DFT results

CsRbHOCl (Cm), (010) surface, 8.6 Å film by DFT-r2SCAN => surface energy per unit area 0.3 J/m²
AcHO2 (P21/m, No. 11), (100) face, film thickness 8.7 Å by DFT (LDA) (remark: doubtful: it includes the strain energy of another functional's geometry) => surface energy per unit area 0.6 J/m²
In (P4132, No. 213), (001) face, film thickness 6.0 Å by DFT-HSE06 (remark: doubtful: it includes the strain energy of another functional's geometry) => surface energy per unit area 0.3 J/m² [lab value: In (I4/mmm): mean surface energy = 0.63 J/m² (generally measured just below the melting point)]
Mg2HgZn2Se5 (I-4m2, No. 119), (100) face, film thickness 8.3 Å by DFT-HSE06 => surface energy per unit area 0.3 J/m²
W5Mo4 (C2/m), (100) surface, 4.7 Å film by EAM (force field) => surface energy per unit area 2.9 J/m²
Zr2CoNi (P21/m, No. 11), (010) face, film thickness 6.0 Å by EAM (force field) => surface energy per unit area 2.0 J/m²
Ba8Ca (I4/mmm), (001) surface, 9.4 Å film by r2SCAN+SOC (remark: doubtful: it includes the strain energy of another functional's geometry) => surface energy per unit area 0.3 J/m²
ZrCuSn (P63mc, No. 186), (11-20) face, film thickness 8.8 Å by r2SCAN+D3(BJ)-ATM => surface energy per unit area 1.7 J/m²
Ba2AgCu (P21/m, No. 11), (010) face, film thickness 6.9 Å by DFT (LDA) (remark: doubtful: it includes the strain energy of another functional's geometry) => surface energy per unit area 0.8 J/m²
AlGa2N3 (Cmc21), (100) surface, 9.5 Å film by MACE-MPA-0 (machine-learned potential) => surface energy per unit area 1.6 J/m²
CsZnInP2 (C2/m, No. 12), (110) face, film thickness 11.9 Å by HISS+SOC (remark: doubtful: it includes the strain energy of another functional's geometry) => surface energy per unit area 0.5 J/m²
IrIn2 (Fm-3m), (110) surface, 11.2 Å film by DFT-r2SCAN => surface energy per unit area 1.1 J/m²
Ti3C2N (Immm), (010) surface, 10.6 Å film by DFT-HSE06 (remark: doubtful: it includes the strain energy of another functional's geometry) => surface energy per unit area 1.6 J/m²
VNi (P4/mmm, No. 123), (110) face, film thickness 7.0 Å by DFT-PBEsol => surface energy per unit area 3.0 J/m²
MgLaPt (P4/nmm, No. 129), (100) face, film thickness 4.2 Å by DFT-PBEsol => surface energy per unit area 0.8 J/m²
In2Al2PSb3 (Cm, No. 8), (010) face, film thickness 4.4 Å by DFT-PBEsol => surface energy per unit area 0.5 J/m²
BaMgAg (Pnma), (001) surface, 9.0 Å film by r2SCAN+SOC (remark: doubtful: it includes the strain energy of another functional's geometry) => surface energy per unit area 0.5 J/m²
BaYIn2 (P4/mmm, No. 123), (110) face, film thickness 8.3 Å by DFT-r2SCAN => surface energy per unit area 0.6 J/m²
Mg5In6Al (Immm), (001) surface, 20.4 Å film by BEEF-vdW (remark: doubtful: it includes the strain energy of another functional's geometry) => surface energy per unit area 0.5 J/m²
MgSc3Pd2 (P4/mmm, No. 123), (110) face, film thickness 7.1 Å by DFT-HSE06 (remark: doubtful: it includes the strain energy of another functional's geometry) => surface energy per unit area 1.2 J/m²
Rh5InAl4 (P4/mmm, No. 123), (101) face, film thickness 8.7 Å by DFT-r2SCAN => surface energy per unit area 2.4 J/m²
MgGa2 (I4/mmm), (110) surface, 6.4 Å film by PET-OMat-S (machine-learned potential) => surface energy per unit area 0.5 J/m²
MgAgCu2 (I4/mmm), (100) surface, 3.8 Å film by EAM (force field) => surface energy per unit area 0.9 J/m²
La2Au2Ga (P4/mbm, No. 127), (100) face, film thickness 7.9 Å by r2SCAN+SOC (remark: doubtful: it includes the strain energy of another functional's geometry) => surface energy per unit area 1.0 J/m²
Nb2Al3 (C2/m, No. 12), (100) face, film thickness 3.5 Å by DFT-PBEsol => surface energy per unit area 2.1 J/m²
In2TeSe (R-3m, No. 166), (11-20) face, film thickness 6.4 Å by DFT-r2SCAN => surface energy per unit area 0.3 J/m²
LaCo2P2 (P4/nmm, No. 129), (100) face, film thickness 4.0 Å by DFT-PBEsol => surface energy per unit area 1.4 J/m²
Al2PAs (R-3m, No. 166), (11-20) face, film thickness 5.4 Å by r2SCAN+D4 => surface energy per unit area 1.1 J/m²
Sc2SbSe (Pnma, No. 62), (100) face, film thickness 16.9 Å by DFT-HSE06 (remark: doubtful: it includes the strain energy of another functional's geometry) => surface energy per unit area 1.2 J/m²
CaRu2O6 (P-31m), (11-20) surface, 7.8 Å film by r2SCAN+D3(BJ) => surface energy per unit area 1.1 J/m²
Fe2ZrSi2 (I4/mmm), (100) surface, 7.6 Å film by DFT-PBEsol => surface energy per unit area 2.9 J/m²
Sc5RhPd4 (P4/mmm, No. 123), (101) face, film thickness 12.8 Å by SevenNet-0 (machine-learned potential) => surface energy per unit area 1.3 J/m²